DFT results

Crystal	Case	Functional	Remark	O 1s XPS binding energy shift vs. the mean over O atoms in the defect-free film [eV]
amorphous InGaZnO4 quenched at 3 K/ps	O atom (of a hydroxyl; neighbours Zn at 2.07 Å (which has 4 O), In at 2.22 Å (6 O), In at 2.29 Å (6 O); H at 0.975 Å; 0.97 Å from the defect) at interstitial H (charge -1; as a hydroxyl; nearest metals Zn at 2.3 Å, Zn at 2.5 Å, In at 2.6 Å, In at 2.6 Å and Ga at 3.0 Å)	r²SCAN ΔSCF	a learned potential made the glass; it may ionize in a larger cell; metals trap two of the electrons, and in HSE06 such forms are almost never as stable as charge +1; without the cell's charged background, about 0.2 eV higher per unit of positive charge	1.93